crystal & space group & system & method & remark & result \\
\hline
AgZn2InTe4 & I-42m & (101) surface, ending in half a plane of Ag over Te, from the bulk band edges & r²SCAN+rVV10 & - & electron affinity χ 4.15 eV \\
Cs2RbBiF6 & Fm-3m & (110) surface, ending in 2 F over Cs2RbBiF2 & DFT (r2SCAN) & - & outward shift δz of outer F atoms with respect to mid-slab -0.59 angstrom \\
YBiO3 & Pnma, No. 62 & point defect Zr_Y & r²SCAN with HSE06 band edges & - & zero-phonon line for hole capture in charge state -1 2.53 eV; lattice reorganization energy λ (h⁺ capture, initial q = -1) 0.89 eV; mean phonon energy ħω for hole capture at q = -1 44 meV; classical hole capture barrier from the configuration coordinate diagram (initial charge -1) 0.76 eV; vertical emission energy for radiative hole capture by the -1 state 1.64 eV; emission FWHM at 300 K for hole capture in charge state -1 0.56 eV \\
LiTlHPO3 & C2, No. 5 & point defect N_O, 4c position, (x, y, z) = (0.15, 0.56, 0.59), μi fixed by equilibrium with the crystal's decomposition products & r²SCAN+rVV10 with HSE06 band edges & further charges may be stable & formation energy (EF = Eg/2) 2.88 eV \\
Pd2Ag5Al & Pbam, No. 55 & silver vacancy migration, path: the easiest that leads in all three directions & r²SCAN on a learned potential's paths & - & energy barrier for 3D migration 0.55 eV \\
pseudowollastonite (CaSiO3) & C2/c & interstitial Si & hybrid DFT (HSE06) & further charges may be stable & trap level Et − Ev (+4/+2) 3.16 eV; trap depth Ec − Et (+4/+2) 3.38 eV; trap level Et − Ev (+2/0) 4.71 eV; trap depth Ec − Et (+2/0) 1.83 eV \\
NaYbP2S6(001) surface & P-1, No. 2 & top layer PS, then S & r²SCAN+rVV10 & - & work function 6.01 eV \\
Mn5Si3-type pentaniobium trisilicide & - & As at infinite dilution & DFT (r2SCAN) & it replaces Si & ΔH_sol at saturation 0.31 eV; solute-induced volume change 1.3 Å³ per solute atom \\